We ran r2SCAN on r2SCAN+rVV10 geometries on an N atom (in C2H6N; bonded to 2 C, and to 2 Cu of the surface) of the adsorbed product of the step SiMe3(NMe2) → SiMe3* + NMe2* on adsorbate-free Cu(111) (coverage = 1.14/nm2) (remark: the product may have lower forms) and found that its atoms-in-molecules (AIM) charge on N in the ground state is -1.11 e, its Bader atomic charge q(N) in the core-hole final state, hole charge counted is -1.15 e and its adsorbate's uptake of Bader electrons in response to core ionisation (overstates the charge transfer) is 0.64.

When the reaction H2* → 2 H* on Rh(111) precovered with 1.3 acac per nm² (1.57 nm² cell, acac: acetylacetonate) is calculated with RPBE//rev-vdW-DF2 (remark: it may split as it lands), the forward activation barrier from the adsorbed reactant is 0.03 eV.

When a single substitutional I impurity in the surface plane of Ru(10-10) (optimized geometry has I off its nominal site) is calculated with rev-vdW-DF2 (remark: this method missed its lab check on pure metals; metastable, as the impurity lies lower away from the site), the formation energy of substitutional I on the Ru site relative to HI(g) − 1/2 H₂(g) and Ru(s) is -1.35 eV and the energy of the impurity at this site relative to the same kind of site 4.6 Å deep (negative means more stable here) is -4.99 eV.

When an O vacancy in amorphous InGaZnO4 (mean over 3 sites with 2 In + 1 Zn around the O site) is calculated with HSE06 hybrid DFT (remark: a learned potential made the glass; not checked against measurements; the RPA puts such levels lower in energy; some of its traps are shallow in r2SCAN, and may ionise in a larger cell), the (+2/0) thermodynamic transition level below the conduction band edge is 0.20 eV, the E_C − ε(+2/0) after any downhill hop in each charge state is 0.20 eV and the ε(+2/0) below the CBM, with both charge states at the same site is 0.20 eV.

We ran scalar-relativistic MP2 on an isolated pair of neutral F and Si atoms (lowest electronic state found, relative to the separate atoms) (remark: not checked against measurements) and found that its pair potential V(r) at r = 1.4 Å is -5.323 eV.

When the gas-phase silylation CrO2Cl2 + Si2H6 → CrO2(SiH3)Cl + SiH3Cl is calculated with ωB97X-D3(BJ) (remark: a species has a lower, rearranged form), the Cr-Si bond length in the first product (bond formed by the reaction) is 2.39 angstrom, the BO_Mayer(Cr–Si) of the new bond in product 1 is 0.80 and the q_Hirshfeld(Cr) in product 1 is 0.60 e.

We ran r2SCAN-D4//ωB97X-D3(BJ) on the gas-phase dissociation InCl2(OPh) → InCl(OPh) + Cl (remark: not checked against measurements) and found that its bond dissociation energy at 0 K is 3.54 eV.

When the gas-phase dissociative ionization e⁻ + Ru(PhEt)(C4H6) → Ru(PhEt)⁺ + 1,3-C4H6 + 2 e⁻ (PhEt: ethylbenzene, ligand: butadiene) is calculated with r2SCAN-D4//ωB97X-D3(BJ) (remark: not checked against measurements), the thermodynamic energy threshold E_thr at 0 K is 9.80 eV.

When a Zn atom (bonded to 4 O at 1.93 to 2.12 Å) in amorphous Ga-Zn-O with Ga:Zn = 1:2 (quenched structure 1, no defects) is calculated with LAK on r2SCAN geometries (remark: such values missed their lab check; a learned potential made the glass), the ⁶⁷Zn quadrupolar coupling constant C_Q is 19.9 MHz.

We ran r2SCAN+rVV10 on a free-standing (101) slab of polar orthorhombic (Pca21) ZrO₂ with 8 cation layers (polar c axis, 1 O replaced by 2 Cl apiece on each surface per 37 Å² cell, faces labeled by the as-cut polarization) (remark: not checked against measurements; the film left that phase as it relaxed, and what it became depends on the search; the k-mesh can miss a band edge) and found that its ionization energy (IE) of the surface toward which the polarization points is 8.34 eV, its E_vac − E_VBM at the negative polar surface is 8.34 eV, its electron affinity (EA) on the face with positive polarisation charge is 4.39 eV, its E_ea (negatively polarised face) is 4.39 eV and its calculated bandgap energy (counting any surface states) is 4.0 eV.

When a single Cl adatom on clean tetragonal W₂N(001) (β-Mo₂N structure) is calculated with r2SCAN+rVV10 (remark: this method missed its lab check on barriers; the slab's magnetism may be an artefact; the surface is metastable, as it has a lower form), the adatom migration barrier for hopping in the most favourable direction is 0.160 eV.

When an In atom (bonded to 6 O; to 5 O without the defect; 4.00 Å from the defect) at an O vacancy holding one H (charge -1; as H on metal; the missing O was bonded to 3 In; nearest metals In at 2.1 Å, In at 2.2 Å, In at 2.3 Å, In at 2.6 Å and In at 3.6 Å) in amorphous phase of In-Ga-Zn-O with 10:1:1 cation stoichiometry is calculated with LAK on r2SCAN geometries (remark: such values missed their lab check, which had only other elements; a learned potential made the glass; it may ionize in a larger cell; metals trap two of the electrons, and in HSE06 such forms are almost never as stable as charge +1), the ¹¹⁵In NMR quadrupolar coupling parameter C_Q is 234 MHz.

We ran r2SCAN+rVV10 on the etch step (*Si)2(*SiH)SiF + HF(g) + H2O(g) → (*Si)2SiF2 + *SiH2 + H2O(g) (HF breaking the Si-Si dimer bond, with H2O as the proton's relay; biaxially strained by -2%) on H-terminated Si(100)-(2×1) (one H per dimer atom) (A_cell = 1.14 nm²) (remark: this method missed its lab check on barriers) and found that its intrinsic activation barrier (referenced to the adsorbed reactants) is 1.06 eV, its relative TS energy (separated reactants = 0) is 0.21 eV and its activation energy of the reverse reaction starting from the adsorbed products is 1.96 eV.

We ran ωB97X-D3(BJ) on gaseous Nb(OH)3⁻ (doublet, anion of: trihydroxoniobium) and found that its Hirshfeld atomic charge of Nb is 0.07 e, its minimum Hirshfeld charge of any OH ligand is -0.38 e, its highest Hirshfeld charge on an OH ligand is -0.31 e, its Hirshfeld atomic spin population of niobium is 0.94, its lowest Hirshfeld spin population among the hydroxide ligands is 0.00 and its max Hirshfeld ρ_spin (one OH ligand) is 0.02.

When Ca_Ir at the (111) intrinsic stacking fault in Ir (space group Fm-3m) is calculated with r2SCAN meta-GGA (remark: this method missed its lab check), the Δγ per 1% of sites (dilute random solution estimate) is -30.6 mJ/m².

When gaseous Hacac (name: acetylacetone (enol)) is calculated with binary-encounter-Bethe (BEB) theory on Hartree-Fock orbitals with an ωB97M-V threshold, the maximum total ionisation cross section by electron impact is 13.7 Å².

We ran r2SCAN with HSE06 band edges + a polaron self-interaction correction on the point defect Zn(Ga) in hexagonal GaN (remark: may be too deep; the host's gap may be too narrow; this method missed its lab check) and found that its acceptor ionization energy (0/-1) is 0.57 eV and its (0/-1) thermodynamic transition level below the conduction band edge is 2.65 eV. In the lab, GaN (P63mc) shows a defect level above the valence band of 1.72 eV (for Zn, acceptor, one of four Zn-related levels) and a defect level above the valence band of 0.37 eV (for Zn, acceptor, one of five Zn levels).

When the (301) surface of TiN (space group Fm-3m) (unreconstructed (100) vicinal) is calculated with r2SCAN+rVV10 on rescaled PBEsol geometries (remark: not checked against measurements), the work function Φ is 2.9 eV. Experiment gives TiN (Fm-3m) a work function of 4.7 eV.

When an excess fluorine atom in a-WSi₂ (in one cell, at the highest saddle of the easiest endless path, with nearby atoms Si 1.70, W 2.15, Si 2.49 Å away, without zero-point energy) is calculated with PBEsol on rescaled r2SCAN geometries (remark: not checked against measurements; an unconverged hop may be higher; for H in metallic glasses such barriers are mostly above the measured ones; a learned potential made the glass), the permeation activation energy E_P per atom with respect to F₂ gas is -0.12 eV.

We ran ωB97X-D3(BJ) on the gas-phase abstraction Pt(CH3)2(cod) + H → Pt(CH2)(CH3)(cod) + H2 (cod: 1,5-cyclooctadiene) and found that its C–H interatomic distance for the bond that reacts in the first reactant is 1.10 angstrom, its Mayer bond order of the reacting C-H bond in the first reactant is 0.96, its first reactant's Hirshfeld charge on platinum is 0.36 e and its first-reactant Hirshfeld net charge on the reacting C is -0.27 e.

We ran B3LYP-D4/C-PCM with no outer waters on the monocation [SnF(H₂O)₃]⁺ in water solution (distorted seesaw, singlet) and found that its highest harmonic vibrational frequency is 3815 cm⁻¹.

We ran transition-state theory on r2SCAN+rVV10 on the reaction O-H* + Ru(tmm)(CO)3 → O-Ru(CO)3(tmm·H)* (Ru(tmm)(CO)3 = tricarbonyl(trimethylenemethane)ruthenium) at a full inhibitor layer of aniline (bound by aniline + OH* → C6H6N* + H2O; 4.2 per nm²) on amorphous HfO₂ film surface with an areal OH density of 6.7/nm² (1.19 nm² supercell, gas pressure 10 Pa) (remark: not checked against measurements; from a constrained structure, not a true saddle; one patch of a glass that a learned potential made; the final products' energy is unknown; with estimated vibrations) and found that its log10 of net reaction events per site per second at 150 °C, disregarding competing reactions is -50.9, its log10 of net reaction events per site per second at 250 °C, disregarding competing reactions is -41.5 and its log10 of net reaction events per site per second at 350 °C, disregarding competing reactions is -35.1.

When the product complex of the gas-phase reaction Ru(dmpd)2 + Si(NH2)4 → Ru(NHSi(NH2)3)(dmpd) + Hdmpd (singlet; second reactant: a molecular model of an amino group; surface modeled: silicon nitride; Hdmpd: 2,4-dimethyl-1,3-pentadiene, dmpd: 2,4-dimethylpentadienyl) is calculated with ωB97X-D3(BJ), the d(H–C) for the bond formed by the reaction is 1.10 angstrom and the Mayer bond index of the H-C bond that the reaction creates is 0.94.

When a Zn atom (bonded to 4 O; 3.23 Å from the defect) at an O vacancy holding one H (charge +1; as H on metal; the missing O was bonded to 1 In and 2 Ga; nearest metals Ga at 2.1 Å, Ga at 2.4 Å, In at 2.7 Å, Zn at 3.2 Å and Zn at 3.2 Å) in amorphous phase of In-Ga-Zn-O with 2:1:2 cation stoichiometry is calculated with r2SCAN meta-GGA (remark: not checked against measurements; a learned potential made the glass; without the cell's charged background, about 0.2 eV higher per unit of positive charge; with the core hole its sign may differ), the initial-state Zn 1s binding energy relative to the average for zinc in the defect-free film is -0.02 eV and the initial-state zinc 1s core-electron binding energy minus that of the same atom without the defect is 0.43 eV.